First-principles data

YScRuAg (space group P4mm), (110) surface, 7.0 Å film by optB88-vdW => calculated band-gap energy 0.0 eV